DFT results

surface reaction CH2C(O)CCHC* + O* ⟶ CHC(O)CCHC* + OH* on the Ir(100) slab; r2SCAN+rVV10//rev-vdW-DF2 (remark: the same calculation in rev-vdW-DF2 missed its lab check; a lower path, on which other bonds change too, may exist); activation barrier from reactants adsorbed at infinite separation 1.25 eV
the reaction Al(C2H5)2* + CuI* → Al(C2H5)2I* + Cu* on Al/Cu-terminated θ-CuAl2(101); r2SCAN+rVV10//rev-vdW-DF2 (remark: the same calculation in rev-vdW-DF2 missed its lab check); activation barrier from reactants adsorbed at infinite separation 0.10 eV
Langmuir–Hinshelwood reaction of Ta(CH3)3Cl2* with H* yielding Ta(CH3)3Cl* and HCl* on N-terminated epsilon-TaN(10-11); rev-vdW-DF2 (remark: this method missed its lab check; a much lower path may exist; only an estimate, as no saddle converged; a reactant or product has no intact minimum); activation barrier from reactants adsorbed at infinite separation 2.69 eV
reaction Co(EtCp)2* + H* → Co(EtCp)* + EtCpH* on Co(0001), EtCpH: 1-ethylcyclopentadiene; rev-vdW-DF2 (remark: this method missed its lab check; the path may rise further; an H atom lies under the surface at this top, so a lower path may exist; only an estimate, as no saddle converged); activation barrier from reactants adsorbed at infinite separation 1.24 eV
surface reaction BH3* + F* ⟶ BH2* + HF* on the Pt(111) slab; rev-vdW-DF2 (remark: this method missed its lab check; only an estimate, as no saddle converged; the top lies below the separated reactants or products); activation barrier from reactants adsorbed at infinite separation -0.13 eV
reaction Co(tmeda)Cl2* + H* → Co(tmeda)Cl* + HCl* on Co/Si-terminated CoSi2(110), tmeda: tetramethylethylenediamine; rev-vdW-DF2 (remark: this method missed its lab check; the path's real top is probably higher; probably too high; only an estimate, as no saddle converged); activation barrier from reactants adsorbed at infinite separation 1.00 eV
reaction ScBr3* + H* → ScBr2* + HBr* on Sc/Si-terminated ScSi(010) (axes c < a < b); optB88-vdW//rev-vdW-DF2 (remark: the same calculation in rev-vdW-DF2 missed its lab check; the path's real top is probably higher; probably too high; only an estimate, as no saddle converged; the top lies below the separated reactants or products); activation barrier from reactants adsorbed at infinite separation 3.01 eV
surface reaction CHCHCCHO* + O* ⟶ CHCHCCO* + OH* on the Rh(100) slab; rev-vdW-DF2 (remark: this method missed its lab check); activation barrier from reactants adsorbed at infinite separation 1.55 eV
the reaction Ni(CH2CHCH2)* + H* → Ni* + CH3CHCH2* on Ni(111); RPBE//rev-vdW-DF2 (remark: the saddle is only one stage's, and another may be higher; DFT didn't follow the whole path); activation barrier from reactants adsorbed at infinite separation 1.15 eV
Langmuir–Hinshelwood step Me-amd* + O* → CH3NC(CH3)NCH2* + OH* on Cu(111), Me-amd: N,N'-dimethylacetamidinate; RPBE//rev-vdW-DF2; activation barrier from reactants adsorbed at infinite separation 0.97 eV
the reaction NH2* + O* → NH* + OH* on Al-terminated D023-ZrAl3(110); r2SCAN+rVV10//rev-vdW-DF2 (remark: the same calculation in rev-vdW-DF2 missed its lab check); activation barrier from reactants adsorbed at infinite separation 1.44 eV
the reaction RuCl4* + Zn* → RuCl3* + ZnCl* on Ru(0001) precovered with 15.7 Zn per nm², 1.02 nm² cell; RPBE//rev-vdW-DF2 (remark: the path's real top is probably higher; the barrier may be too low, as DFT didn't follow the whole path; only an estimate, as no saddle converged; the top lies below the separated reactants or products); activation barrier from reactants adsorbed at infinite separation -0.19 eV
reaction Ni(tmeda)Cl* + AlH(CH3)2Cl* → NiH(tmeda)Cl* + Al(CH3)2Cl* on Al-terminated Ni2Al3(10-11), tmeda: tetramethylethylenediamine; rev-vdW-DF2 (remark: this method missed its lab check; the barrier may be far too high, as the path may not begin at the reactant's lowest pose); activation barrier from reactants adsorbed at infinite separation 0.98 eV
reaction ZrF* + H* → Zr* + HF* on Si-terminated ZrSi2(021) (axes c < a < b); rev-vdW-DF2 (remark: this method missed its lab check; the saddle is only one stage's, and another may be higher; DFT didn't follow the whole path); activation barrier from reactants adsorbed at infinite separation 2.60 eV
the reaction NH3* + I* → NH2* + HI* on Si-terminated HfSi(210) (axes b < c < a); r2SCAN+rVV10//rev-vdW-DF2 (remark: the same calculation in rev-vdW-DF2 missed its lab check; a lower minimum lies just before the saddle); activation barrier from reactants adsorbed at infinite separation 1.89 eV
reaction H2* + Cl* → HCl* + H* on Al-terminated Al3Ti(110) precovered with 11.4 Cl per nm², 1.4 nm² cell; r2SCAN+rVV10//rev-vdW-DF2 (remark: the same calculation in rev-vdW-DF2 missed its lab check on clean surfaces' barriers; the surface itself rearranges; an adsorbed state may be short-lived; the layer rearranges into a lower form than its reference; the layer has a lower arrangement that the search missed; the barrier may be far too high, as the path may not begin at the reactant's lowest pose; the layer rearranges into a higher form than its reference, and a lower one may exist; may include a further rebuilding of the surface; a lower path, on which other bonds change too, may exist; a lower path may have been missed); activation barrier from reactants adsorbed at infinite separation 2.49 eV
reaction Ti(N(CH3)2)2Cl2* + SiCl3* → Ti(N(CH3)2)2Cl* + SiCl4* on Si/Ti-terminated Ti5Si3(0001); r2SCAN+rVV10//rev-vdW-DF2 (remark: the same calculation in rev-vdW-DF2 missed its lab check; run without spin, with rev-vdW-DF2's change with spin added; the program warned about an electronic state; the barrier may be far too high, as the path may not begin at the reactant's lowest pose; further bonds break past the saddle); activation barrier from reactants adsorbed at infinite separation 1.97 eV
reaction Hf(CH3O)(MeCp)2(CH3)(NH)* + H* → Hf(CH3O)(MeCp)2(NH)* + CH4* on Hf/N-terminated HfN(100); rev-vdW-DF2 (remark: this method missed its lab check; a much lower path may exist); activation barrier from reactants adsorbed at infinite separation 2.20 eV
step Mo(CO)6* + O* → Mo(CO)5* + CO2* on Mo(321) with a preadsorbed O coverage of 10.8 nm⁻², 1.67 nm² cell; optB88-vdW//rev-vdW-DF2 (remark: the same calculation in rev-vdW-DF2 missed its lab check on clean surfaces' barriers; an adsorbed state may be short-lived; the barrier may be too high, as the path starts above the reactants' lowest state); activation barrier from reactants adsorbed at infinite separation 3.96 eV
reaction Ni(tmeda)Cl* + Al(CH3)3Cl* → Ni(tmeda)(CH3)Cl* + Al(CH3)2Cl* on Al-terminated NiAl(100), tmeda: tetramethylethylenediamine; r2SCAN+rVV10//rev-vdW-DF2 (remark: the same calculation in rev-vdW-DF2 missed its lab check; a bond is so stretched that an adsorbate may be little more than its pieces; close to its periodic image, so may depend on the cell's size; the barrier may be far too high, as the path may not begin at the reactant's lowest pose; only an estimate, as no saddle converged); activation barrier from reactants adsorbed at infinite separation 1.03 eV
reaction MoF6* + Si* → MoF5* + SiF* on Si-terminated Mo3Si(110) precovered with 8.9 Si per nm², 1.35 nm² cell; r2SCAN+rVV10//rev-vdW-DF2 (remark: the same calculation in rev-vdW-DF2 missed its lab check on clean surfaces' barriers; the barrier may be far too high, as the path may not begin at the reactant's lowest pose; the barrier may be too low, as DFT didn't follow the whole path; DFT didn't follow the whole path); activation barrier from reactants adsorbed at infinite separation 1.85 eV